First-principles data

When Sc substituting for Ga complexed with a missing Ga atom in GaN (charge 0, spin 3/2, about Cs symmetry, nucleus: Ga with 4 N at 1.93 to 1.95 Å, 3.89 Å from the atom with the most spin) is calculated with HSE06 hybrid DFT, the ⁶⁹Ga nuclear quadrupole coupling eQV_zz/h is 9.96 MHz, the EFG asymmetry parameter η is 0.24, the integrated spin magnetization in the atom's Voronoi volume is -0.002 electrons, the PAW-sphere s spin population of the atom is -0.005 electrons, the site-projected net spin of p character (PAW sphere) is -0.009 electrons and the d-orbital spin population in the atom's PAW sphere is 0.010 electrons. When Ca substituting for Ga complexed with Zr substituting for Ga in β-Ga2O3 [No. 12] (charge +1, spin 1/2, on the Ga site with 6 O at a mean 2.00 Å and the Ga site with 6 O at a mean 2.00 Å, about C1 symmetry, nucleus: Ga with 6 O at 1.93 to 2.07 Å, 2.07 Å from the atom with the most spin) is calculated with r2SCAN on HSE06 geometries, the ⁶⁹Ga nuclear quadrupole coupling eQV_zz/h is 12.6 MHz and the integrated spin magnetization in the atom's Voronoi volume is -0.006 electrons.